Within r²SCAN-D4//ωB97X-D3(BJ), the gas-phase dissociative electron attachment e⁻ + RhMeF → RhMe + F⁻ (remark: not checked against measurements; a ground state's spin is unsure) is found to have a thermodynamic energy threshold E_thr at 0 K of 0.70 eV.
Within PBE0-D3(BJ)//ωB97X-D3(BJ), the gas-phase dissociative electron attachment e⁻ + GaO(OH) → Ga(OH) + O⁻ (remark: not checked against measurements) is found to have a thermodynamic energy threshold E_thr at 0 K of 1.72 eV.